DFT results

Formula & System & Method & Remark & Result \\
\hline
CH$_{4}$/α-cristobalite SiO$_{2}$(101) with 4.9 F nm⁻² & coverage 0.61 per nm², intact & ωB97M-V//r2SCAN+rVV10 & not checked against measurements & electronic adsorption energy ΔE$_{ads}$, exothermic negative -0.16 eV \\
SiH$_{4}$ adsorbed on Si(111)-(1×1)-F with monolayer F termination of the top Si atoms & coverage 0.87 per nm², intact & ωB97M-V//r2SCAN+rVV10 & not checked against measurements; an idealized termination & electronic adsorption energy ΔE$_{ads}$, exothermic negative -0.15 eV \\
clean α-Al$_{2}$O$_{3}$(0001) with an adsorbed Cl atom & coverage 0.73 per nm² & HSE06-D3//r2SCAN+rVV10 & not checked against measurements; the gap nearly closes, so it's sensitive to the cell and method & electronic adsorption energy ΔE$_{ads}$, exothermic negative -1.50 eV; binding energy relative to ½ Cl$_{2}$ (negative = more stable than ½ Cl$_{2}$) -0.19 eV \\
CF on fluorinated monoclinic HfO$_{2}$($\bar{1}$11) with 18.3 F/nm² & coverage 0.76 per nm², intact & r2SCAN+rVV10 & not checked against measurements; the surface is metastable, as it has a lower form; at best metastable, as a reacted form is lower in r2SCAN+rVV10; a bond of the surface opens & electronic adsorption energy ΔE$_{ads}$, exothermic negative -1.24 eV \\